Calculated properties

LAK on r2SCAN geometries predicts that a Zn atom (bonded to 4 O; 2.40 Å from the defect) at interstitial H (charge +1; as a hydroxyl; nearest metals Zn at 2.3 Å, Zn at 2.4 Å, Ga at 2.8 Å, Zn at 3.1 Å and Ga at 3.2 Å) in In-Ga-Zn oxide (amorphous, 1:1:2 metal atomic ratio) (remark: such values missed their lab check; a learned potential made the glass) has a quadrupole coupling C_Q of ⁶⁷Zn of 27.4 MHz.
DD-PBE0 on HSE06 geometries predicts that F on O's site next to In on Sn's site in rutile SnO2 (P42/mnm) (charge +1, spin 1/2, about Cs symmetry, nucleus: Sn with 5 O at 2.00 to 2.06 Å and 1 F at 2.17 Å, 3.91 Å from the atom with the most spin) has a net spin on the atom (in its Voronoi cell) of 0.000 electrons.
DFT-r2SCAN predicts that a defect pair of an interstitial H atom and Hf-site Mg in ordered Hf0.5Zr0.5O2 (Pc, no. 7) (net spin 0 μB at charge +1 and 1 μB at charge 0) (remark: one charge is never the lowest (negative U); this method missed its lab check) has a transition level above valence band (+1/0) of 0.64 eV and a transition level below conduction band (+1/0) of 3.83 eV.
DFT-r2SCAN gives Al3Sc (Pm-3m, no. 221) (L12 structure, under a constant hydrostatic pressure of 4 GPa, in tension along [100], other stresses relaxed, stress and strain counted from the hydrostatic state) a stiffness of the softest long-wavelength acoustic wave (at 10% tensile strain) of 26.2 GPa and a stiffness of the softest long-wavelength acoustic wave (at 12.5% tensile strain) of 2.0 GPa.
a mean-field microkinetic model on r2SCAN+rVV10//rev-vdW-DF2 (worse than guessing on published processes) predicts that thermal ALD of Ni2Al3 on Al-terminated Ni2Al3(10-11) from Ni(iPr-dad)2, then AlH3(N(CH3)3) (doses: 10 Pa for 2 s then 100 Pa for 10 s, with 5 s purges, iPr-dad: 1,4-diisopropyl-1,4-diazabutadiene) (remark: this model missed its lab check; the precursor already loosens a ligand as it lands; the model has no sink for the precursor's carbon, so any that stays limits growth; the cycles deposit an excess of the co-reactant's metal, with solid AlN favoured; the co-reactant alone keeps depositing its own metal; not yet steady) has a net Al growth per cycle (200 °C) of 14000 atoms/nm², a net Ni growth per cycle (200 °C) of 0.00 atoms/nm², a net Al growth per cycle (400 °C) of 2.8e+06 atoms/nm² and a net Ni growth per cycle (400 °C) of 0.00 atoms/nm².
DD-PBE0 on r2SCAN geometries predicts that W_i in amorphous Zr2Al2O7 (mean over cells' lowest sites) (remark: not checked against measurements; a learned potential made the glass; an electronic state is unsure) has a transition level above valence band (+1/0) of 4.58 eV.
r2SCAN+rVV10 predicts that a shorted capacitor of polar (Pca21) HfO2 (001) between Nb-ended NbN(111) electrodes (8 cation planes thick, rock-salt NbN strained to fit the film, abrupt single-domain model, polarization counted from cubic fluorite) (remark: not checked against measurements) has an out-of-plane electric field in the film (negative if it opposes the polarization) of 4.8 MV/cm.
ωB97X-D3(BJ) gives gaseous Cr(CO)5(OH2) (name: aquapentacarbonylchromium) a shortest Cr-C distance (center to ligand) of 1.848 Å, a longest Cr-C distance (center to ligand) of 1.918 Å, a Cr-O distance (center to ligand) of 2.241 Å, a smallest C-Cr-C angle of 89 degrees, a largest C-Cr-C angle of 179 degrees and a smallest C-Cr-O angle of 88 degrees.